DFT results

PBE gives monoclinic Ga3Al3As3Bi2Sb (Cm, monoclinic) a cell volume per atom of 28 Å³/atom. r2SCAN predicts that In substituting for Ti in alpha-Ti (P63/mmc) (1 in 36) has a N(E) within ~0.4 eV of E_F of 1.087 states/eV per atom. GLLB-SC gives Mo2S2SeTe (Cm) a calculated E_g^dir of 1.512 eV. PBE predicts that the tetragonal NiPdPtCo(110) surface (P4mm, tetragonal) (3.8 Å film) has a N(E) within ~0.2 eV of E_F of 1.535 states/eV per atom, a spin polarization near the Fermi level of -77.69 % and a maximum spin magnetic moment on a single atom of 2.076 Bohr magnetons. PET-OMAD-S (machine-learned potential) predicts that CuPt-ordered In0.5Al0.5P has a cell volume per atom of 23 Å³/atom. PBE+D3(BJ) gives a neutral titanium vacancy defect in trigonal TiPBr (P3m1, trigonal) (27-atom cell, from the pure elements) a ΔE_f of 3.7 eV. PBEsol gives rhombohedral SnIn3Pt2 (R3m, rhombohedral) a N(E) within ~0.4 eV of E_F of 0.380 states/eV per atom. PBEsol gives a (110) film of TiO2 (titanium dioxide) (about 12 Å thick, with Se for the outermost O) a N(E) within ~0.2 eV of E_F of 0.475 states/eV per atom and a maximum spin magnetic moment on a single atom of 0.131 Bohr magnetons.